Computed values

Q: What does HSE06@PBE give for LiC in Immm?
A: The computed smallest direct gap is 4.573 eV.

Q: What does DFT-r2SCAN give for Cs2NaFeF6 in Fm-3m (remark: doubtful: the cell isn't fully relaxed)?
A: The magnetic moment is 0.50 μB/atom.